DFT results

Compound	Symmetry	Case	Functional	Result
Sc2ZrPd	P4/mmm	-1% biaxial strain in the (001) plane	PBEsol+DMFT	largest persistent d-electron local moment in the paramagnet 0.021 Bohr magnetons; maximum instantaneous local moment of a d shell 0.739 Bohr magnetons; quasiparticle mass renormalisation 1.001
NbW3S3Se5	P3m1	at 3 GPa	PBEsol+DMFT	largest persistent d-electron local moment in the paramagnet 0.201 Bohr magnetons; maximum instantaneous local moment of a d shell 1.705 Bohr magnetons; quasiparticle mass renormalisation 1.102
MoAs2	C2/m	-	PBEsol+DMFT	largest persistent d-electron local moment in the paramagnet 0.087 Bohr magnetons; maximum instantaneous local moment of a d shell 1.748 Bohr magnetons; quasiparticle mass renormalisation 1.083
Ag5NiSn2	R3m	on the lattice of Cu5NiSn2	PBEsol+DMFT	largest persistent d-electron local moment in the paramagnet 0.018 Bohr magnetons; maximum instantaneous local moment of a d shell 0.854 Bohr magnetons; quasiparticle mass renormalisation 1.054
ZrTiIr	Imma	-	PBEsol+DMFT	largest persistent d-electron local moment in the paramagnet 0.133 Bohr magnetons; maximum instantaneous local moment of a d shell 1.601 Bohr magnetons; quasiparticle mass renormalisation 1.080
Mn2FePdNi2	P3m1	-	PBEsol+DMFT	largest persistent d-electron local moment in the paramagnet 3.622 Bohr magnetons; maximum instantaneous local moment of a d shell 3.763 Bohr magnetons
LiCoN	Pmn21	-	PBEsol+DMFT	largest persistent d-electron local moment in the paramagnet 0.220 Bohr magnetons; maximum instantaneous local moment of a d shell 1.554 Bohr magnetons; quasiparticle mass renormalisation 1.431
VTa8	I4/mmm	-	PBEsol+DMFT	largest persistent d-electron local moment in the paramagnet 0.524 Bohr magnetons; maximum instantaneous local moment of a d shell 1.930 Bohr magnetons; quasiparticle mass renormalisation 1.095
KNaMnH6	I-4m2	-	PBEsol+DMFT	largest persistent d-electron local moment in the paramagnet 3.255 Bohr magnetons; maximum instantaneous local moment of a d shell 3.412 Bohr magnetons
Mn2CrTe6	C2/m	on the lattice of V2CrTe6	PBEsol+DMFT	largest persistent d-electron local moment in the paramagnet 3.137 Bohr magnetons; maximum instantaneous local moment of a d shell 3.392 Bohr magnetons
Ti4O5	I4/m	-	PBEsol+DMFT	largest persistent d-electron local moment in the paramagnet 0.182 Bohr magnetons; maximum instantaneous local moment of a d shell 1.435 Bohr magnetons; quasiparticle mass renormalisation 1.365
D019 Fe3Ga	-	+1% axial strain in the [0001] direction	PBEsol+DMFT	largest persistent d-electron local moment in the paramagnet 1.498 Bohr magnetons; maximum instantaneous local moment of a d shell 2.199 Bohr magnetons; quasiparticle mass renormalisation 3.856